r2SCANh gives rhombohedral Ge₂O₃ (R3̄) a calculated Eg of 3.82 eV.